Simulation summary

DFT (LDA) gives a neutral Ag-on-As antisite in Ca3Ag3As2Sb (P31m) (27-atom cell, from the pure elements) (remark: doubtful: it includes the strain energy of another functional's geometry) an energy of formation of 2.58 eV.
DFT (LDA) gives Al6 Co1 Rh2 Ru3 (No. 71) a D(E) averaged from about 0.4 eV below to about 0.4 eV above EF of 0.513 states/eV per atom.